Crystal	Space group	Case	Method	Remark	Lowest optical-branch frequency at the BZ center (negative for an imaginary mode) [1/cm]
B2 AlRu	-	uniaxial [001] strain of -4.5%	PBEsol	-	322.6
monoclinic SnGe2O6	C2/c	-	r²SCAN	-	71.64
zinc-blende GaAs	F-43m	uniaxial [110] strain of -0.8%	PBE	-	250.4
wurtzite InN	P6_3mc	under biaxial strain of -0.75% in the (11-20) plane	GFN1-xTB (tight binding)	-	67.14
rhombohedral lead cadmium telluride (Pb3CdTe4)	R-3m	-	GFN1-xTB (tight binding)	-	54.53
Ti2NbVN4	C2/m	-	GFN1-xTB (tight binding)	-	-65.13
rock-salt PbSe	Fm-3m	under biaxial strain of -1% in the (111) plane	PBEsol	-	56.31
In2GaPAs2	Imm2	+1.5% biaxial strain in the (100) plane	MACE-MPA-0 (machine-learned potential)	-	57.59
cubic Li-Ag-Al compound Li2AgAl	Fm-3m	at the lattice parameters of Li2AgSn	PET-MAD-S 1.6 (machine-learned potential)	-	90.56
trigonal calcium beryllium nitride (CaBe2N2)	P-3m1	-	PET-MAD-S 1.6 (machine-learned potential)	-	261.2
tetragonal HfCrCN	P4/mmm	-	MACE-MPA-0 (machine-learned potential)	-	161.0
CuScF2Cl2	P4mm	-	LDA	doubtful	38.76